Computed values

Calculations on the Mn22GaB6(101) surface in #44 with r2SCAN yield a surface energy γ of 2.13 J/m^2.